Computed values

SiBr2Cl (space group C2/m, no. 12) (at 1 GPa) was studied in DD-r²SCANH, where its calculated smallest direct gap equals 7.068 eV. CdPb4STe4 (space group R-3m, no. 166) (at 6 GPa) was studied in SG4, where its volume equals 27.4 Å³ per atom.